{"formula": "splitting of the Si–H bond of the silicon-mimicking cluster SiH2(SiH3)-H by a water molecule with NH3 assisting in aqueous media", "case": "plus 3 explicit H2O, etchant conc. 1 M, proceeding associatively", "xc": "LC-ωPBE-D3(BJ)/SMD//B3LYP-D4", "remark": "this method missed its lab check", "Gibbs energy of the reactant complex relative to the separated reactants (25 °C) [kJ/mol]": 28.5, "Gibbs energy of the first transition state relative to the separated reactants (Si-O forms and H transfer, 25 °C) [kJ/mol]": 75.9, "Gibbs energy of the intermediate relative to the separated reactants (adduct, 25 °C) [kJ/mol]": 71.9, "Gibbs energy of the second transition state relative to the separated reactants (Si-N forms, Si-H breaks and H transfer, 25 °C) [kJ/mol]": 89.8, "Gibbs energy of the product complex relative to the separated reactants (25 °C) [kJ/mol]": -28.6}
{"formula": "SiO2", "sg": "P3121", "case": "(01-12) surface, α-quartz structure, 16.0 Å slab, relaxed in the 1×1 cell, cut between atomic planes 0.23 Å apart, with O outermost on one side and Si on the other, on the side cut with Si outermost, for the outermost O atom", "xc": "r2SCAN meta-GGA", "remark": "a lower magnetic state may have been missed; may depend on the slab's thickness; the slab may have begun to change phase, so it may depend on the thickness; the clean faces are a reconstruction, which may need heat to form; the indices depend on the axes' setting, which may be turned 180° about c from the usual one", "outward displacement from the bulk site [Å]": -0.17, "lateral displacement from the bulk site [Å]": 1.08, "Bader charge [e]": -1.61, "shortest O-Si distance [Å]": 1.638}
{"formula": "CH3CH2OH* → CH3CH2O* + H* on Cp-precovered Mo(110) (2.3 Cp/nm²)", "case": "surface cell area 1.75 nm²", "xc": "RPBE//rev-vdW-DF2", "remark": "not checked against measurements", "reaction energy (each species adsorbed separately) [eV]": -1.39}
{"formula": "elementary step SiH3N(CH3)2* → SiH2N(CH3)2* + H* on CoSi(100) (Co/Si termination, Cl precoverage 8.5 nm⁻²)", "case": "surface cell area 1.17 nm²", "xc": "harmonic transition-state theory on r2SCAN+rVV10//rev-vdW-DF2", "remark": "the same calculation in rev-vdW-DF2 missed its lab check on clean surfaces' barriers; the surface itself rearranges; the energy of spin polarization is rev-vdW-DF2's; the layer rearranges into a higher form than its reference, and a lower one may exist; any barrier to entering the layer is left out; the slab's lower magnetic state isn't used; may be too fast, as any rise to the separated fragments isn't counted", "log10 of the reaction probability per collision from the gas (300 °C, if the layer doesn't block it)": -7.0}